| compound | system | theory | remark | result |
|---|---|---|---|---|
| unmodified WO₃(001) in the monoclinic phase | ordered monolayer of the phosphonic acid C12H24F3O3P (R-PO(OH)2 → RPO3H* + H*, R = 12,12,12-trifluorododecyl, H* on a surface anion), surface density 1.84 molecules per nm², 1 in each cell | rev-vdW-DF2 | protons moved, so the layer isn't quite the equation's product | N_gauche in the tails 0 per cell; average number of bonds between adsorbate and surface, Nb 1 per molecule; d(O_mol–W_surf) 2.12 Å |
| pristine Ag(111) | ordered monolayer of the carboxylic acid C9H18O2 (R-COOH → RCOO* + ½ H2, R = octyl), surface density 5.56 molecules per nm², 2 in each cell | rev-vdW-DF2 | - | N_gauche in the tails 0 per cell; average number of bonds between adsorbate and surface, Nb 2.5 per molecule; mean bond length between adsorbate O and surface Ag 2.31 Å |
| clean Cu₂O(111) | ordered monolayer of the thiol C11H25NS (R-SH → RS* + H*, R = 11-aminoundecyl, H* on a surface anion), surface density 4.84 molecules per nm², 3 in each cell | rev-vdW-DF2 | a non-stoichiometric surface may be more stable; the molecules pull a cation off the surface, and may etch it | N_gauche in the tails 0 per cell; average number of bonds between adsorbate and surface, Nb 2 per molecule; mean bond length between adsorbate S and surface Cu 2.16 Å |
| pristine α-Al₂O₃(0001) | ordered monolayer of the thiol C11H24S (R-SH → RS* + H*, R = undecyl, H* on a surface anion), surface density 5.11 molecules per nm², 1 in each cell | rev-vdW-DF2 | - | N_gauche in the tails 0 per cell; average number of bonds between adsorbate and surface, Nb 1 per molecule; d(S_mol–Al_surf) 2.22 Å |
| pristine Cu(111) | ordered monolayer of the amine C10H6F17N (R-NH2 → RNH2*, R = 1H,1H,2H,2H-perfluorodecyl), surface density 2.6 molecules per nm², 1 in each cell | rev-vdW-DF2 | - | N_gauche in the tails 0 per cell; average number of bonds between adsorbate and surface, Nb 1 per molecule; d(N_mol–Cu_surf) 2.14 Å |
| pristine W(110) | ordered monolayer of the carboxylic acid C9H18O2 (R-COOH → RCOO* + ½ H2, R = octyl), surface density 3.54 molecules per nm², 1 in each cell | rev-vdW-DF2 | a carboxylate has bent over, and binds through its carbon too | N_gauche in the tails 0 per cell; average number of bonds between adsorbate and surface, Nb 6 per molecule; mean bond length between adsorbate O and surface W 2.18 Å; mean bond length between adsorbate C and surface W 2.48 Å |
| clean TiN(100) | ordered monolayer of the carboxylic acid C11H5F17O2 (R-COOH → RCOO* + ½ H2, R = 1H,1H,2H,2H-perfluorodecyl), surface density 3.74 molecules per nm², 2 in each cell | rev-vdW-DF2 | - | N_gauche in the tails 0 per cell; average number of bonds between adsorbate and surface, Nb 2 per molecule; mean bond length between adsorbate O and surface Ti 2.08 Å |
| α-quartz SiO₂(0001) slab with a geminal hydroxyl coverage of 9.7 OH/nm² | ordered monolayer of the aminosilane C15H35NOSi (O-H* + R-SiMe2(NMe2) → O-SiMe2R* + HNMe2, R = 11-hydroxyundecyl), surface density 1.95 molecules per nm², 2 in each cell | rev-vdW-DF2 | - | N_gauche in the tails 0 per cell; average number of bonds between adsorbate and surface, Nb 1 per molecule; mean bond length between adsorbate Si and surface O 1.70 Å |